## NbRh2 (Cmmm, No. 65)
r2SCAN results
mean density of states in a window of roughly ±0.2 eV centred on E_F: 0.599 states/eV per atom

## LiNaAlGaS4 (I-4, No. 82)
HSE06 results
highest Gamma-point phonon wavenumber of the calculated cell: 445.0 cm⁻¹
mixing energy relative to LiNaAl2S4 and LiNaGa2S4 in the I-4 structure: 1.558 meV per atom